DFT results

Li3Na3NiO6Zn2 (space group P31m, #157)
functional: r2SCAN+rVV10
electronic DOS in a window of about ±0.4 eV centered on the Fermi energy: 0.185 states/eV per atom
spin polarization near the Fermi level: -99.98 %
largest atomic spin magnetic moment: 1.555 μB

Ta5W2 (space group R-3m, #166), neutral Ta-on-W antisite, simulation box of 28 atoms
functional: r²SCAN
electronic DOS in a window of about ±0.4 eV centered on the Fermi energy: 0.935 states/eV per atom

AgB2Ba2O6 (space group C2/m, #12), neutral O-site vacancy (site 1 of 2), simulation box of 66 atoms
functional: GGA-PBEsol
electronic DOS in a window of about ±0.4 eV centered on the Fermi energy: 0.116 states/eV per atom

Al4CuMo (space group P4/mmm, #123), Co dopant on a Cu site, 1 of 4 replaced
functional: r2SCAN+rVV10
electronic DOS in a window of about ±0.4 eV centered on the Fermi energy: 0.517 states/eV per atom

K2NiF4-type O4Sr2V, P dopant on an O site (next to 1 V), 1 of 20 replaced
functional: GGA-PBEsol
electronic DOS in a window of about ±0.4 eV centered on the Fermi energy: 0.346 states/eV per atom
spin polarization near the Fermi level: 44.36 %
total spin moment per cell: 2.355 μB
largest atomic spin magnetic moment: 0.444 μB

LaIrIn4 (space group Pmma), neutral La vacancy, 24-atom cell
functional: r2SCAN+SOC
remark: doubtful: the average over energy may be far from the value at the Fermi level itself, and can even change the other way
electronic DOS in a window of about ±0.4 eV centered on the Fermi energy: 0.291 states/eV per atom

Pd2SeS3 (space group P21), As substituting for Se, 1 in 4
functional: LDA
electronic DOS in a window of about ±0.4 eV centered on the Fermi energy: 0.250 states/eV per atom

As3Mg4 (space group I-43d, #220), Pb dopant on a Mg site, 1 of 16 replaced
functional: HSE06
electronic DOS in a window of about ±0.4 eV centered on the Fermi energy: 0.418 states/eV per atom